zinc-blende gallium arsenide, interstitial H (H_i), charge +1 by HSE06 hybrid DFT (remark: from a small supercell, whose images affect the defect strongly; rough, as an atom is too loosely held to be harmonic) => on-site spring constant k_min of hydrogen in the most compliant direction 0.5 eV/Å², intermediate principal on-site spring constant k_mid of hydrogen 0.5 eV/Å², largest eigenvalue of the on-site force-constant matrix of H 16.7 eV/Å²
α-cristobalite SiO2(101) with a single-silanol density of 4.9 nm⁻², band of the Si-O stretch of O bonded to Hf and Si (mixed with the Hf-O stretch of O bonded to Hf and Si; motion of the slab's own bonds; one mode per cell) at the reacting site after the step O-H* + HfCp(NMe2)3 → O-Hf(C5H5)(NMe2)2* + HNMe2, 1.6 nm² cell by rev-vdW-DF2 (remark: the product may have lower forms) => mean length of the bonds involved in the stretch 1.611 Å
a-InGaZnO4 at a low density of 5.53 g/cm³, O atom (bonded to 3 Ga at 1.85 to 1.93 Å), defect-free, quenched sample 3 by r2SCAN with semicore states (remark: such values missed their lab check; a learned potential made the glass) => ¹⁷O C_Q 6.00 MHz
AlH2(Me-amd)* → AlH2* + Me-amd* on Al3Sc(111) (Al/Sc termination), Me-amd: N,N'-dimethylacetamidinate by r2SCAN+rVV10//rev-vdW-DF2 (remark: the same calculation in rev-vdW-DF2 missed its lab check; DFT didn't follow the whole path) => activation energy (E_a) relative to the adsorbed reactant state 0.38 eV, apparent activation barrier, referenced to the gas-phase reactant -1.18 eV
a-Ta2O5 slab with 4.7 surface OH per nm², H2 adsorbed on a full inhibitor layer of butylphosphonic acid (bound by BuPO3H2 + OH* → PC4H10O3* + H2O; 4.7 per nm²), 1.27 nm² cell by r2SCAN+rVV10 (remark: this method missed its lab check on layers' densities and losses; one patch of a glass that a learned potential made; the reference surface relaxed to a lower form; the slab has a lower form) => ΔE_ads for the molecularly adsorbed state (negative = stable) -0.15 eV
single fluorine atom substituted into the molybdenum lattice 2.5 Å beneath the (111) face, F relaxes off the site by r2SCAN+rVV10 on rescaled rev-vdW-DF2 geometries (remark: the same calculation in rev-vdW-DF2 missed its lab check on pure metals; a host atom moved far off its site; metastable, as a structure with a displaced host atom lies over 1 eV lower) => substitutional formation energy E_f (μ_F from gaseous HF minus 1/2 H2, μ_Mo from bulk solid Mo) 3.46 eV, solute segregation energy (zero at the corresponding site 5.2 Å deep, negative where this site is more stable) -0.38 eV
amorphous 10:1:1 indium-gallium-zinc oxide, Ga atom (neighbours O at 1.80, 1.83 and 1.87 Å; nearest metal Zn at 3.13 Å; 1.9 Å from the defect) with the most spin in its sphere at an O vacancy (charge +1; the missing O was bonded to 3 In and 1 Ga; nearest metals Ga at 1.9 Å, In at 2.3 Å, In at 2.5 Å, In at 2.8 Å and In at 3.5 Å) by LAK on r2SCAN geometries (remark: not checked against measurements; a learned potential made the glass; the isotropic part lacks core polarization; this form is never the stable one in HSE06) => ⁶⁹Ga isotropic hyperfine coupling constant 1341 MHz, principal hyperfine parameter A_ii(⁶⁹Ga), smallest by absolute value 1276 MHz, ⁶⁹Ga hyperfine principal value (intermediate in magnitude) 1277 MHz, principal ⁶⁹Ga hyperfine coupling constant of largest magnitude 1469 MHz
single O adatom on a freestanding 1T-SnS2 monolayer by r2SCAN+rVV10 + spin-orbit coupling (remark: the same atoms are lower as another defect; one charge is never the lowest in HSE06 (negative U); such values missed their lab check) => (1+/2+) level relative to the valence band maximum -0.06 eV, (1+/2+) level's depth below the conduction band minimum 2.02 eV, defect level ε(+2/+1) with respect to the vacuum level -7.17 eV, (0/1+) level relative to the valence band maximum 0.02 eV, (0/1+) level's depth below the conduction band minimum 1.94 eV, defect level ε(+1/0) with respect to the vacuum level -7.09 eV
Si0.5Ge0.5(100)(2×1) with one H per dimer atom, etch step (*Ge)2(*SiH)GeH + HF(g) + HF(g) → (*Ge)2(*SiH)GeF + HF(g) + H2(g) (HF replacing H, with a second HF as the proton's relay), 1.22 nm² cell by RPBE//r2SCAN+rVV10 (remark: not checked against measurements; one random arrangement of the alloy) => E_ads of both molecules together before reaction (negative if bound) -0.05 eV, energy change of reaction, separated reactants to products after desorption -0.32 eV, energy of reaction from the isolated reactants to the adsorbed products, without desorption -0.42 eV, E_des of both gaseous products 0.10 eV
two-atom system of uncharged Zn and Se in free space, lowest electronic state found, relative to the separate atoms by scalar-relativistic ωB97M-V (remark: not checked against measurements) => E_int at R = 2 Å -0.757 eV, E_int at R = 2.2 Å -0.979 eV
orthorhombic (Pca2_1) Hf0.5Zr0.5O2(001) ferroelectric capacitor with N-terminated VN(111) electrodes at zero bias, 8 cation planes thick, ordered alloy, rock-salt VN strained to fit the film, abrupt single-domain model, polarization counted from cubic fluorite, at the interface that the polarization points toward by r2SCAN+rVV10 (remark: not checked against measurements; an electrode reconstructed; the film reconstructed here) => interfacial O–V contact density (O in the film, V in the electrode) 5.0 per nm², shortest distance from a film oxygen atom to an electrode vanadium atom 1.92 Å, ⟨d⟩ of O(film)–V(electrode) contacts 2.03 Å, interfacial Hf–N contact density (Hf in the film, N in the electrode) 5.0 per nm², shortest distance from a film hafnium atom to an electrode nitrogen atom 2.16 Å, ⟨d⟩ of Hf(film)–N(electrode) contacts 2.26 Å
SiI3OC(CH3)(CHC(CH3)(O))/CoSi2(111) (Si-terminated) by optB88-vdW//rev-vdW-DF2 (remark: the same calculation in rev-vdW-DF2 missed its lab check; a lower, chelated state may have been missed) => adsorption energy (negative values indicate binding) -1.48 eV, formation energy relative to CH4(g), H2O(g), SiH4(g), HI(g) and H2(g) 1.22 eV
amorphous In-Zn oxide (In:Zn = 1:2), Zn atom (bonded to 4 O at 1.89 to 2.01 Å), defect-free, quenched sample 2 by r2SCAN meta-GGA (remark: such values missed their lab check; a learned potential made the glass) => zinc-67 quadrupolar coupling C_Q 20.3 MHz, η (EFG) 0.72
amorphous 2:1:2 indium-gallium-zinc oxide, O atom (bonded to 1 In, 1 Ga and 1 Zn; 3.30 Å from the defect) at an O vacancy holding two H (charge +2; as one H on metal and a hydroxyl; the missing O was bonded to 1 In, 1 Ga and 2 Zn; nearest metals Zn at 1.8 Å, Zn at 2.0 Å, Ga at 2.2 Å, In at 2.9 Å and Zn at 3.3 Å) by r2SCAN meta-GGA (remark: such values missed their lab check; a learned potential made the glass) => ¹⁷O C_Q 4.18 MHz, η (EFG) 0.68
Si in place of Hf at the 180° domain wall on (010) in polar orthorhombic (Pca21) HfO2, with the tetragonal pattern kept and the polar layers in register, at -1% biaxial strain across the polar axis, charge 0, defect at (0, 0, 0) of the non-polar parent's cell, one defect per 53 Å² of wall by PBEsol on r2SCAN+rVV10 geometries (remark: not checked against measurements) => abs(E_domain 1 − E_domain 2) of the defect 0.000 eV
amorphous In-Ga oxide (In:Ga = 1:1), O atom (bonded to 2 In and 1 Ga; 3.83 Å from the defect) at interstitial H (charge -1; as H on metal; nearest metals Ga at 1.6 Å, In at 1.9 Å, Ga at 2.7 Å, In at 2.9 Å and Ga at 3.0 Å) by LAK on r2SCAN geometries (remark: such values missed their lab check; a learned potential made the glass; usually not the lowest form at this charge) => ¹⁷O C_Q 5.05 MHz
gaseous BH3(NCMe)⁺, doublet, cation of: (acetonitrile)trihydridoboron by ωB97X-D3(BJ) => zero-point energy 2.035 eV
aqueous Si–N bond cleavage in Si(NH2)3-N(SiH3)2 (Si3N4 cluster model) by H2O with the assistance of H2SO4, 3 further explicit waters, etchant at 1 mol/L, its parts already together, associative path by r2SCAN-D4/SMD//B3LYP-D4 (remark: this method missed its lab check; in ωB97M-V/SMD it lies below a neighboring minimum, so is no barrier from that side) => G(TS2) − G(separated reactants) for H transfer at 25 °C -52.2 kJ/mol
amorphous 1:1:2 indium-gallium-zinc oxide, Ga atom (bonded to 5 O at 1.93 to 2.00 Å), defect-free, quenched sample 1 by HSE06 on r2SCAN geometries (remark: such values missed their lab check; a learned potential made the glass) => gallium-71 quadrupolar coupling C_Q 18.7 MHz
cubic boron nitride, B-site vacancy adjacent to an O dopant on a N site (V_B–O_N), charge -2, C3v symmetry, atom: the defect's O, with 3 B as neighbours by r2SCAN meta-GGA => single-atom spring constant k_max along the stiffest direction with all other atoms clamped 31.9 eV/Å², intermediate principal value of the onsite force-constant tensor Φ_ii (all other atoms clamped) 30.6 eV/Å², on-site force constant along the softest direction (all other atoms fixed) 20.3 eV/Å²
the gas-phase dissociative ionization e⁻ + CoH(CO)4 → Co(CO)4 + H⁺ + 2 e⁻ by r2SCAN-D4//ωB97X-D3(BJ) (remark: not checked against measurements; the double hybrid and the other functionals disagree) => thermodynamic threshold energy at 0 K 16.29 eV
the gas-phase dissociative ionization e⁻ + AlMe(dmae) → AlMe⁺ + dmae + 2 e⁻, dmae: 2-dimethylaminoethoxo by B2GP-PLYP-D3(BJ)//ωB97X-D3(BJ) (remark: not checked against measurements) => thermodynamic threshold energy at 0 K 11.87 eV
HfZrO4 (space group Pc), F migration by the interstitial mechanism, an ordered alloy, path: the lowest for long-range travel along one line, charge -1 by r2SCAN meta-GGA (remark: a rival form or path lies close; not checked against measurements) => lowest principal value of the elastic dipole difference, saddle point minus orientation-averaged ground state (positive = expansive) -10.7 eV, intermediate principal value of the saddle-point elastic dipole tensor relative to the orientation-averaged ground state (positive = expansive) 0.4 eV, highest principal value of the activation elastic dipole tensor (saddle point minus orientation-averaged ground state, positive for expansion) 9.4 eV
shorted capacitor of wurtzite Al0.67Sc0.33N (0001) on Pt(111) and under Ti-ended TiN(111), 8 cation planes thick, ordered alloy with zigzag chains of the rarer cation, fcc Pt and rock-salt TiN strained to fit the film, abrupt single-domain model, polarized toward the top interface by r2SCAN+rVV10 (remark: not checked against measurements; the top electrode is strained by up to 5.6%) => out-of-plane polarization ratio P_mid-film/P_bulk 100 %
titanium aluminide (TiAl) (space group P4/mmm), S at a vacancy trap on the Al sublattice by r2SCAN meta-GGA (remark: not checked against measurements; run without spin, though r2SCAN would give the crystal moments) => common logarithm of the vacancy content per matrix atom that puts half of the S in S–vacancy complexes at 100 °C -45.5, common logarithm of the vacancy content per matrix atom that puts half of the S in S–vacancy complexes at 400 °C -26.0, common logarithm of the vacancy content per matrix atom that puts half of the S in S–vacancy complexes at 800 °C -17.0
gas-phase dissociative ionization e⁻ + PO(OMe) → P(OMe)⁺ + O + 2 e⁻ by r2SCAN-D4//ωB97X-D3(BJ) (remark: not checked against measurements) => thermodynamic threshold energy at 0 K 15.06 eV
reaction 7/4 NiSi2(s) + SiH3N(CH3)2(g) → 1/4 Si3N4(s) + 7/4 NiSi(s) + 2 SiC(s) + 9/2 H2(g) by optB88-vdW//rev-vdW-DF2 (remark: not checked against measurements) => ΔE_elec of reaction -2.39 eV, ΔG at 200 °C with each gas at 1 bar -4.60 eV, ΔG at 300 °C with each gas at 1 bar -4.91 eV, ΔG at 400 °C with each gas at 1 bar -5.24 eV
bare Cu(111) surface, O atom (bonded to H and C) of intact adsorbed ethylene glycol, coverage 1.14 per nm² by PBEsol ΔSCF on r2SCAN+rVV10 geometries => O 1s core-level binding energy relative to E_F (calibrated against one experimental peak) 532.50 eV
monoclinic HfO2(001) on amorphous SiO2, Si atom (bonded to 1 H at 1.44 Å and 3 O at 1.60 to 1.65 Å; bonded to the added H; 3.1 Å into the amorphous SiO2 from the interface) at interstitial H (charge -1; 2.3 Å into the amorphous SiO2 from the interface) in a stack by r2SCAN ΔSCF on HSE06 geometries (remark: atoms' shifts narrowly missed their lab check; one small model of the interface; includes a wider rearrangement of the stack; atoms move off their sites; the frozen core made Si's shifts 12% too large in test molecules) => ΔE_B(Si 2p) referenced to the average line position inside the a-SiO2 layer without the defect -1.57 eV
(001)-oriented polar orthorhombic Hf0.5Zr0.5O2 (space group Pca2_1) between short-circuited (110)-oriented molybdenum electrodes, 8 cation planes thick, ordered alloy, bcc Mo strained to fit the film, abrupt single-domain model, polarization counted from cubic fluorite, with 1/2 O added for each outermost cation at its top interface, polarized toward the top interface by RPBE on r2SCAN+rVV10 geometries (remark: not checked against measurements) => Φ_n(top interface) − Φ_n(stoichiometric top interface) 0.09 eV
bare TiN (100) substrate, Hf atom (bonded to 4 N, and to N of the surface) of intact adsorbed Hf(NMe2)4, coverage 0.86 per nm² by RPBE ΔSCF on r2SCAN+rVV10 geometries (remark: its lab check passed, but had no case like this; its calibration, in a metal, may not carry over; less sure for a transition metal in a compound) => Hf 4f7/2 core-level binding energy relative to E_F (calibrated against one experimental peak) 15.80 eV
the gas-phase dissociative electron attachment e⁻ + SiH2Me → SiHMe + H⁻ by ωB97M-V//ωB97X-D3(BJ) (remark: not checked against measurements) => thermodynamic threshold energy at 0 K 1.99 eV